| compound | case | theory | result |
|---|---|---|---|
| AbA/BcB/CaC/AcA-stacked 4-layer MoS2 | site letters run upward through the stack, cations lowercase and anions uppercase | r2SCAN+rVV10 | spacing between the facing atomic planes of layers 1 and 2 (from the bottom) 3.100 Å; spacing between the facing atomic planes of layers 2 and 3 (from the bottom) 3.092 Å; spacing between the facing atomic planes of layers 3 and 4 (from the bottom) 3.118 Å |
| 5-layer stack of BN in Ab Ca Bc Ca Ac stacking | site letters run upward through the stack, cations lowercase and anions uppercase | r2SCAN+rVV10 | spacing between the facing atomic planes of layers 1 and 2 (from the bottom) 3.277 Å; spacing between the facing atomic planes of layers 2 and 3 (from the bottom) 3.262 Å; spacing between the facing atomic planes of layers 3 and 4 (from the bottom) 3.262 Å; spacing between the facing atomic planes of layers 4 and 5 (from the bottom) 3.289 Å |
| AbA/BcB/CaC/AcA-stacked 4-layer WSe2 | site letters run upward through the stack, cations lowercase and anions uppercase | r2SCAN+rVV10 | spacing between the facing atomic planes of layers 1 and 2 (from the bottom) 3.278 Å; spacing between the facing atomic planes of layers 2 and 3 (from the bottom) 3.272 Å; spacing between the facing atomic planes of layers 3 and 4 (from the bottom) 3.262 Å |